Simulation summary

Within PBEsol ΔSCF on r2SCAN geometries, a Ti atom (bonded to 4 N at 1.94 to 2.15 Å and 1 O at 1.95 Å; 2.2 Å from the defect's centre; in the electrode's outer plane) at an N vacancy (in the electrode's outer plane) in a stack of monoclinic HfO2(010) between TiN(001) electrodes with 3.7 more O per nm² (remark: atoms' shifts narrowly missed their lab check; one small model of the interface) is found to have a defect-induced shift in the Ti 2p binding energy of the same atom of -0.32 eV, a contribution of initial-state effects to the titanium 2p XPS shift compared with the same atom without the defect of -0.40 eV and a ΔEB^final(Ti 2p), screening term only, vs. the same atom without the defect of 0.08 eV.
A Ti vacancy (V_Ti) in tetragonal TiSrO₃ (I4/mcm) (charge -4, atom: Ti with 6 O at 1.78 to 2.05 Å, 3.9 Å from the defect) was studied in HSE06 ΔSCF on r2SCAN geometries (remark: such values missed their lab check, which had only other elements), where its EB(Ti 2p) − EB(Ti 2p, perfect crystal) equals -0.55 eV.
A Ti atom (bonded to 5 N at 2.08 to 2.15 Å and 1 O at 2.14 Å; bonded to the added O; 2.1 Å into the electrode from the electrode's outer plane against the amorphous SiO2) at O on N's site (4.2 Å into the electrode from the electrode's outer plane against the amorphous HfO2) in a stack of a-HfO₂/a-SiO₂ MIM structure (TiN(001) electrodes, added O dose of 1.7 × 10¹⁴ atoms/cm²) was studied in PBEsol ΔSCF on r2SCAN geometries (remark: atoms' shifts narrowly missed their lab check; one small model of the interface), where its defect-induced shift in the Ti 2p binding energy of the same atom equals -0.02 eV, its contribution of initial-state effects to the titanium 2p XPS shift compared with the same atom without the defect equals 0.06 eV and its ΔEB^final(Ti 2p), screening term only, vs. the same atom without the defect equals -0.08 eV.
Within r2SCAN ΔSCF, the Ti–H complex (Ti_Al–Hᵢ) in 2H-AlN (charge 0, atom: Ti with 1 H at 1.72 Å and 4 N at 1.94 to 2.05 Å, part of the defect) (remark: such values missed their lab check, which had only other elements) is found to have a Ti 2p core-level shift with respect to Ti_Al in the +1 charge state of -0.83 eV, a Ti 2p BE shift due to initial-state effects, relative to the Ti-on-Al defect at q = +1 of -0.76 eV and a Ti 2p XPS shift due to final-state effects (referenced to titanium substituting for aluminum in the +1 charge state) of -0.07 eV.
A Sc substitutional on Ti (Sc_Ti) in anatase TiO₂ (I4₁/amd) (charge -1, atom: Ti with 6 O at 1.91 to 2.01 Å, 3.1 Å from the defect) was studied in r2SCAN ΔSCF (remark: such values missed their lab check, which had only other elements), where its EB(Ti 2p) − EB(Ti 2p, perfect crystal) equals -0.14 eV, its Ti 2p BE shift due to initial-state effects, relative to the perfect lattice equals -0.19 eV and its screening contribution to the Ti 2p binding-energy shift with respect to the pristine crystal equals 0.05 eV.
Within PBEsol ΔSCF on r2SCAN geometries, a Ti atom (bonded to 2 O at 2.11 to 2.48 Å and 3 Al at 2.75 to 3.00 Å; bonded to the added O; in the electrode's outer plane) at O on C's site (2.1 Å into the electrode from the electrode's outer plane) in a stack of m-HfO₂(001) between two Ti₃AlC(001) contacts (remark: atoms' shifts narrowly missed their lab check; one small model of the interface; the stack's own moments are left out) is found to have a defect-induced shift in the Ti 2p binding energy of the same atom of -0.10 eV, a contribution of initial-state effects to the titanium 2p XPS shift compared with the same atom without the defect of 0.01 eV and a ΔEB^final(Ti 2p), screening term only, vs. the same atom without the defect of -0.11 eV.
Within LAK ΔSCF on r2SCAN geometries, a Ti atom (bonded to 1 O at 2.05 Å and 5 N at 2.08 to 2.15 Å; bonded to the added O; 4.2 Å into the electrode from the electrode's outer plane) at interstitial O (2.4 Å into the electrode from the electrode's outer plane) in a stack of TiN(001)/m-ZrO₂(010)/TiN(001) stack with 5.5 extra O atoms per nm² (remark: atoms' shifts narrowly missed their lab check; one small model of the interface; includes a wider rearrangement of the stack; atoms move off their sites) is found to have a defect-induced shift in the Ti 2p binding energy of the same atom of 0.11 eV.
The Ti–O complex (Ti_Hf–Oᵢ) in monoclinic HfO₂ (charge 0, on the O site with 3 Hf at 2.04 to 2.14 Å, atom: Ti with 7 O at 1.89 to 2.38 Å, part of the defect) was studied in r2SCAN ΔSCF (remark: such values missed their lab check, which had only other elements), where its Ti 2p core-level shift with respect to Ti_Hf in the 0 charge state equals -0.03 eV, its Ti 2p BE shift due to initial-state effects, relative to the Ti-on-Hf defect at q = 0 equals 0.03 eV and its Ti 2p XPS shift due to final-state effects (referenced to titanium substituting for hafnium in the 0 charge state) equals -0.06 eV.
Within r2SCAN ΔSCF, Ti on Si's site next to a vacancy of N in beta-Si3N4 (P63/m) (charge -1, on the N site with 3 Si at 1.73 Å, atom: Ti with 3 N at 1.96 to 2.08 Å and 1 Si at 2.51 Å, part of the defect) (remark: such values missed their lab check, which had only other elements) is found to have a Ti 2p core-level shift with respect to Ti_Si in the 0 charge state of -1.85 eV, a Ti 2p BE shift due to initial-state effects, relative to the Ti-on-Si defect at q = 0 of -1.38 eV and a Ti 2p XPS shift due to final-state effects (referenced to titanium substituting for silicon in the 0 charge state) of -0.47 eV.
Within r2SCAN ΔSCF, a Ti atom (bonded to 5 N at 2.01 to 2.15 Å; 3.0 Å from the defect's centre; in the electrode's outer plane) at C on O's site (2.7 Å into the amorphous SiO2 from the electrode's outer plane) in a stack of TiN(001)/a-SiO₂/TiN(001) MIM structure with 1.7 added oxygen atoms per nm² (remark: atoms' shifts narrowly missed their lab check; one small model of the interface; atoms move off their sites) is found to have a defect-induced shift in the Ti 2p binding energy of the same atom of 0.08 eV.
Within LAK ΔSCF on r2SCAN geometries, a Ti atom (bonded to 5 N at 2.05 to 2.16 Å and 1 O at 2.24 Å; bonded to the added O; 2.3 Å into the electrode from the electrode's outer plane that the polarization points towards) at O on N's site (1.1 Å into the electrode from the electrode's outer plane that the polarization points towards) in a stack of TiN(111)/o-Hf₀.₅Zr₀.₅O₂/TiN(111) heterostructure with extra O at an areal density of 5.6 nm⁻² (remark: atoms' shifts narrowly missed their lab check; one small model of the interface; the oxide has a head-to-head domain wall) is found to have a defect-induced shift in the Ti 2p binding energy of the same atom of 0.08 eV.